Fe2 O8 Si1 Sr3 (Pmc2_1); r2SCAN linear response, mean field; mean-field Néel temperature T_N from linear-response theory 1219 K
Cl4 Cs1 Ti1 (P4/mmm); r2SCAN linear response, mean field; mean-field Néel temperature T_N from linear-response theory 131 K
Ba3 Co3 O8 (P2_1), transition: Néel; r2SCAN+U linear response; mean-field Néel temperature T_N from linear-response theory 762 K; Curie-Weiss temperature from linear response -665 K; magnon bandwidth from linear-response theory 124 meV; magnon velocity from linear response 27.4 km/s
W3Mo2Cl15 (R-3); r2SCAN linear response, mean field; mean-field Néel temperature T_N from linear-response theory 626 K
Ag2 Ba2 Ni1 O2 S2 (I4/mmm); r2SCAN linear response, mean field; mean-field Néel temperature T_N from linear-response theory 321 K
Ba3Re2O7 (I4/mmm), transition: Néel; PBE linear response, mean field; mean-field Néel temperature T_N from linear-response theory 1183 K
KRuO3 (R-3), transition: Néel; r2SCAN linear response, mean field; mean-field Néel temperature T_N from linear-response theory 984 K
Cs1 Li1 Mn1 O3 (Pmma), transition: Néel; r2SCAN linear response, mean field; mean-field Néel temperature T_N from linear-response theory 471 K